PET-OMat-S (machine-learned potential) predicts that rhombohedral Ge4SnSe2Te3 (R-3m) has a shear modulus (Hill average) of 28.49 GPa, a Young's modulus (Hill average) of 70.56 GPa, an elastic constant C11 of 81.94 GPa, an elastic constant C12 of 21.23 GPa, an elastic constant C13 of 32.96 GPa and an elastic constant C33 of 66.58 GPa. rVV10 gives triclinic C9H11NO3 (P1) (at 2 GPa) a lowest optical phonon at the zone centre (negative if imaginary) of 91.12 cm⁻¹. DFT (PBEsol) gives Ag2CdGeTe3S (Cm) (Cm order with 67% unlike pairs) a volume of 29 Å³ per atom. BEEF-vdW predicts that orthorhombic Sn2In6Ag2AuCu5 (Fmm2) (-1.2% biaxial strain in the (010) plane) (remark: doubtful) has a density of states within about 0.4 eV of the Fermi level of 0.315 states/eV per atom. HSE06 hybrid DFT gives Mn3Ag2 (I4/mmm) a volume of 18 Å³ per atom. GW (G₀W₀@r2SCAN) gives rhombohedral VAl3O7 (R3m) (on the lattice of Ga3VO7) a calculated band gap of 6.1 eV. DFT (PBEsol) predicts that Cu3AgAl3 (P1) (P1 order with 50% unlike pairs) has a volume of 14 Å³ per atom. PET-OMAD-S+D3(BJ) (machine-learned potential) gives monoclinic GaInRb2As2O (Cm) (at 4 GPa) a volume of 22 Å³ per atom. SOGGA gives tetragonal Tl6Pd (P4/mmm) a volume of 26 Å³ per atom. HSE06 hybrid DFT gives tetragonal NaCsBr2 (P4/nmm) (-1.5% biaxial strain in the (001) plane) (remark: doubtful) a hole mass (harmonic mean over directions) of 1.188 m_e. HSE06 hybrid DFT predicts that tetragonal Ni2La3N3P2 (I4/mmm) has a volume of 15 Å³ per atom. DFT-LDA gives trigonal GaIn2Ti9N3 (P-3m1) (remark: doubtful: it includes the strain energy of another functional's geometry) a formation energy of -1.2 eV per atom. r2SCAN meta-GGA gives ilmenite-type lithium metaniobate (R-3) (+1.5% uniaxial strain along [1-100]) (remark: doubtful) a hole mass (harmonic mean over directions) of 1.776 m_e. r2SCAN meta-GGA gives L12 Mn3Ge (Pm-3m) (+0.8% biaxial strain in the (111) plane) (remark: doubtful) a density of states within about 0.2 eV of the Fermi level of 0.658 states/eV per atom. r2SCAN+rVV10 gives orthorhombic MgCdSe2 (Pmmn) (on the lattice of PbMgSe2) (remark: doubtful) an onset of strong absorption (10 per μm) of 2.056 eV and an extinction coefficient at 589 nm of 0.527. LAK gives Mg2STe (P1) (remark: doubtful: it includes the strain energy of another functional's geometry) an energy relative to the I-42d order of 22.22 meV/atom.